Calculated properties

crystal	space group	case	functional	remark	result
Mg5Rh6Si	Cmmm	(010) surface, 6.4 Å film	DFT-r2SCAN	doubtful	density of states within about 0.2 eV of the Fermi energy 0.665 states/eV per atom
Ti2V2GaS8	Imm2	Zr substituting for Ti, 1 in 4	DFT-PBEsol	-	density of states within about 0.4 eV of the Fermi energy 0.491 states/eV per atom; spin polarization around the Fermi energy -1.57 %; net spin magnetic moment per cell 1.895 μ_B; largest atomic spin magnetic moment 0.415 μ_B